Q: What does PBE give for HfZrTiN3 [Imm2] (-1% biaxial strain in the (001) plane)?
A: The longest distance from Zr to its first shell of neighbours is 2.307 Å and the strain normal to the (001) plane is 0.741 %.

Q: What does PBEsol give for BrNi<sub>3</sub>PSb<sub>2</sub> [C2] (+1.5% [100] uniaxial strain)?
A: The density of states within about 0.4 eV of the Fermi level is 0.520 states/eV per atom.